Ca4Sb2S [I-42d], neutral calcium vacancy defect, 28-atom cell | r2SCAN+D3(BJ)-ATM (remark: doubtful) | net μ_spin per cell 0.446 Bohr magnetons | largest atomic spin magnetic moment 0.189 Bohr magnetons
RbKAgP (rubidium potassium silver phosphide) [P2_1/m], neutral lithium interstitial defect, 32-atom cell, from the pure elements | TM (remark: doubtful: it includes the strain energy of another functional's geometry) | formation enthalpy 1.3 eV